Compound, System, Functional, Remark, Result
amorphous Ga2O3, "Ga atom (bonded to 4 O at 1.77 to 1.90 Å), defect-free, quenched sample 8", r2SCAN with semicore states, such values missed their lab check; a learned potential made the glass, ⁷¹Ga quadrupole coupling C_Q (eQV_zz/h) 21.5 MHz
amorphous InGaO_x (In/Ga = 1/5), "Ga atom (bonded to 5 O; to 4 O without the defect; 2.47 Å from the defect) at interstitial H (charge +1; as a hydroxyl; nearest metals Ga at 2.5 Å, Ga at 2.6 Å, In at 2.8 Å, Ga at 2.8 Å and In at 2.9 Å)", HSE06 on r2SCAN geometries, such values missed their lab check; a learned potential made the glass, ⁷¹Ga quadrupole coupling C_Q (eQV_zz/h) -25.1 MHz
amorphous Ga-Zn oxide (Ga:Zn = 5:1), "Ga atom (bonded to 4 O; to 5 O without the defect; 3.90 Å from the defect) at an O vacancy with one H 2.1 Å away (charge -1; as H on metal; the missing O was bonded to 3 Ga; the metals nearest to the vacant site are Ga at 1.5 Å, Ga at 1.6 Å, Ga at 2.1 Å, Ga at 3.2 Å and Zn at 3.3 Å)", LAK on r2SCAN geometries, "such values missed their lab check; a learned potential made the glass; metals trap two of the electrons; the sign means little, as η is near 1", ⁷¹Ga quadrupole coupling C_Q (eQV_zz/h) -18.5 MHz
"In-Ga-Zn oxide (amorphous, 3:2:1 metal atomic ratio)", "Ga atom (neighbours O at 1.87, 1.89, 1.95 and 2.20 Å; H at 1.62 Å; nearest metal Zn at 3.03 Å; 1.62 Å from the defect) at an O vacancy holding one H (charge -1; as H on metal; the missing O was bonded to 1 In, 1 Ga and 2 Zn; nearest metals Ga at 1.8 Å, Zn at 1.8 Å, In at 2.4 Å, Zn at 2.4 Å and Ga at 2.6 Å)", r²SCAN, "such values missed their lab check; a learned potential made the glass; it may ionize in a larger cell; metals trap two of the electrons, and in HSE06 such forms are almost never as stable as charge +1", ⁷¹Ga quadrupole coupling C_Q (eQV_zz/h) 10.2 MHz; asymmetry parameter of the nuclear quadrupole interaction 0.64
"In-Ga-Zn oxide (amorphous, 2:1:3 metal atomic ratio)", "Ga atom (bonded to 4 O; 2.30 Å from the defect) at interstitial H (charge -1; as a hydroxyl; nearest metals Ga at 2.3 Å, Zn at 2.6 Å, Ga at 2.6 Å, In at 2.8 Å and In at 2.8 Å)", HSE06 on r2SCAN geometries, "such values missed their lab check; a learned potential made the glass; metals trap two of the electrons, and in HSE06 such forms are almost never as stable as charge +1; includes a lasting rearrangement of the glass", ⁷¹Ga quadrupole coupling C_Q (eQV_zz/h) -7.0 MHz
amorphous GaZnO_x (Ga/Zn = 2/1), "Ga atom (bonded to 4 O; 3.34 Å from the defect) at an O vacancy with one H 2.6 Å away (charge -1; as H on metal; the missing O was bonded to 3 Ga; the metals nearest to the vacant site are Ga at 1.4 Å, Ga at 1.6 Å, Ga at 2.2 Å, Ga at 3.4 Å and Zn at 3.4 Å)", LAK on r2SCAN geometries, such values missed their lab check; a learned potential made the glass; metals trap two of the electrons, ⁷¹Ga quadrupole coupling C_Q (eQV_zz/h) -24.0 MHz
"In-Ga-Zn oxide (amorphous, 2:3:1 metal atomic ratio)", "Ga atom (bonded to 4 O; 3.93 Å from the defect) at an O vacancy (charge 0; the missing O was bonded to 2 Ga and 1 Zn; nearest metals Ga at 0.9 Å, Ga at 2.0 Å, Zn at 2.2 Å, Zn at 2.9 Å and Ga at 3.2 Å)", HSE06 on r2SCAN geometries, such values missed their lab check; a learned potential made the glass; includes a lasting rearrangement of the glass, ⁷¹Ga quadrupole coupling C_Q (eQV_zz/h) 13.7 MHz
amorphous GaZnO_x (Ga/Zn = 1/1), "Ga atom (bonded to 4 O at 1.82 to 1.89 Å) (the higher in coupling of 2 such), defect-free, quenched sample 6", LAK on r2SCAN geometries, such values missed their lab check; a learned potential made the glass, ⁷¹Ga quadrupole coupling C_Q (eQV_zz/h) 15.7 MHz
amorphous InGaO_x (In/Ga = 1/1), "Ga atom (bonded to 4 O; 3.56 Å from the defect) at an O vacancy (charge +2; the missing O was bonded to 4 In; nearest metals In at 2.1 Å, In at 2.2 Å, In at 2.2 Å, In at 2.2 Å and Ga at 3.4 Å)", r²SCAN, such values missed their lab check; a learned potential made the glass, ⁷¹Ga quadrupole coupling C_Q (eQV_zz/h) 29.5 MHz; asymmetry parameter of the nuclear quadrupole interaction 0.18
amorphous GaZnO_x (Ga/Zn = 1/2), "Ga atom (bonded to 4 O; 2.37 Å from the defect) at an O vacancy (charge 0; the missing O was bonded to 2 Ga and 1 Zn; nearest metals Zn at 1.5 Å, Ga at 1.9 Å, Ga at 2.4 Å, Zn at 3.2 Å and Zn at 3.4 Å)", HSE06 on r2SCAN geometries, such values missed their lab check; a learned potential made the glass, ⁷¹Ga quadrupole coupling C_Q (eQV_zz/h) 20.8 MHz
amorphous InGaO_x (In/Ga = 1/2), "Ga atom (neighbours O at 1.79, 1.86, 1.87 and 1.91 Å; nearest metal Ga at 3.20 Å; 2.1 Å from the defect) at an O vacancy (charge +2; the missing O was bonded to 3 Ga; nearest metals Ga at 1.9 Å, Ga at 2.1 Å, Ga at 2.4 Å, Ga at 3.1 Å and In at 3.3 Å)", LAK on r2SCAN geometries, such values missed their lab check; a learned potential made the glass, ⁷¹Ga quadrupole coupling C_Q (eQV_zz/h) -15.4 MHz; asymmetry parameter of the nuclear quadrupole interaction 0.32
"In-Ga-Zn oxide (amorphous, 5:1:6 metal atomic ratio)", "Ga atom (bonded to 4 O; 3.09 Å from the defect) at interstitial H (charge -1; as H on metal; nearest metals Zn at 1.6 Å, In at 2.6 Å, Zn at 2.7 Å, Ga at 3.1 Å and Zn at 3.1 Å)", r²SCAN, such values missed their lab check; a learned potential made the glass; usually not the lowest form at this charge; includes a lasting rearrangement of the glass, ⁷¹Ga quadrupole coupling C_Q (eQV_zz/h) 6.4 MHz; asymmetry parameter of the nuclear quadrupole interaction 0.59
"In-Ga-Zn oxide (amorphous, 1:3:2 metal atomic ratio)", "Ga atom (bonded to 4 O; 3.76 Å from the defect) at interstitial H (charge -1; as H on metal; nearest metals Ga at 1.8 Å, In at 1.9 Å, Ga at 3.1 Å, Ga at 3.3 Å and Ga at 3.3 Å)", r²SCAN, such values missed their lab check; a learned potential made the glass; usually not the lowest form at this charge; includes a lasting rearrangement of the glass, ⁷¹Ga quadrupole coupling C_Q (eQV_zz/h) -16.5 MHz; asymmetry parameter of the nuclear quadrupole interaction 0.63
amorphous In-Ga-Zn oxide (In:Ga:Zn = 1:2:1), "Ga atom (bonded to 4 O; 3.69 Å from the defect) at an O vacancy (charge 0; the missing O was bonded to 1 In, 1 Ga and 1 Zn; nearest metals Ga at 1.7 Å, In at 1.8 Å, Zn at 1.9 Å, Ga at 3.7 Å and In at 4.0 Å)", r²SCAN, such values missed their lab check; a learned potential made the glass, ⁷¹Ga quadrupole coupling C_Q (eQV_zz/h) 15.3 MHz; asymmetry parameter of the nuclear quadrupole interaction 0.60
"In-Ga-Zn oxide (amorphous, 1:4:1 metal atomic ratio)", "Ga atom (bonded to 4 O; 3.78 Å from the defect) at interstitial H (charge +1; as a hydroxyl; nearest metals Zn at 2.4 Å, Ga at 2.6 Å, In at 2.7 Å, Ga at 2.9 Å and Ga at 3.3 Å)", HSE06 on r2SCAN geometries, such values missed their lab check; a learned potential made the glass, ⁷¹Ga quadrupole coupling C_Q (eQV_zz/h) 23.3 MHz
amorphous In-Ga-Zn oxide (In:Ga:Zn = 2:1:1), "Ga atom (with a share of the trapped electrons; neighbours O at 1.84, 1.87 and 1.90 Å; nearest metal In at 2.65 Å; 1.56 Å from the defect) at an O vacancy with one H 2.6 Å away (charge -1; as H on metal; the missing O was bonded to 1 In, 1 Ga and 2 Zn; the metals nearest to the vacant site are Ga at 1.6 Å, In at 1.7 Å, Zn at 2.2 Å, Zn at 2.3 Å and Zn at 3.6 Å)", LAK on r2SCAN geometries, "such values missed their lab check; a learned potential made the glass; metals trap two of the electrons, and in HSE06 such forms are almost never as stable as charge +1", ⁷¹Ga quadrupole coupling C_Q (eQV_zz/h) 15.6 MHz; asymmetry parameter of the nuclear quadrupole interaction 0.80